Simulation summary

Q: What does PET-OMAD-S (machine-learned potential) give for monoclinic Ge1 Pd1 Pt1 Si1 (Pm) (+1% (001) biaxial strain)?
A: The energy relative to the unstrained structure is 2.021 meV/atom and the mean in-plane stress (negative in compression) is 2.116 GPa.

Q: What does CHGNet 0.3.0 (machine-learned potential) give for BaSrV2O6 (P-6m2)?
A: The K0 is 65 GPa.

Task: estimate the LDA result for fluorite-type BaCl2.
Answer: calculated direct gap Eg,dir 5.178 eV

Q: What does SevenNet-0 (machine-learned potential) give for orthorhombic ordered In0.25Ga0.75As (Amm2)?
A: The mean atomic volume is 25 Å3/atom.